First-principles data

Crystal & Symmetry & Case & Method & Remark & Result \\
\hline
TiSnS3Se & - & neutral Sn vacancy in a sheet, 36-atom cell & PBEsol & - & computed max. energy gap near E_F 0.243 eV; computed ε(lowest unoccupied) − ε(highest occupied) 0.243 eV \\
Br₂Hg & P3̄m1, No. 164 & neutral missing Br atom, 27-atom supercell, Br-rich conditions & vdW-DF2 & doubtful: it includes the strain energy of another functional's geometry & formation enthalpy 1.92 eV \\
GaYZn₂ & P6₃/mmc, No. 194 & - & PBEsol & - & average volume per atom 18.0 Å³ per atom \\
C₅Ta₂WZr₂ & C2/m, No. 12 & Hf dopant on a Zr site, site fraction 1/6 & rev-vdW-DF2 & - & mean density of states in a window of roughly ±0.4 eV centred on E_F 0.280 states/eV per atom \\
wurtzite-stannite Cu2ZnGeS4 & Pmn21 & P substituting for S (site 1 of 3), 1 in 16 & SOGGA11 & doubtful: it includes the strain energy of another functional's geometry & ΔE_sub 0.78 eV \\
HfTe₆Ti₂ & P3̄1m, No. 162 & - & r²SCAN+D3(BJ) & - & formation energy from the elements -0.87 eV per atom \\
AgS₂SeY₄ & P2/m, No. 10 & neutral Se-on-Ag antisite defect, 32-atom cell, chemical potentials of the pure elements & r²SCAN+SOC & doubtful: it includes the strain energy of another functional's geometry & formation enthalpy -4.02 eV \\
(112̄0) HgPSb surface & P3m1, No. 156 & 3.8 Å thick layer & r2SCAN & - & electron affinity (EA) 4.37 eV \\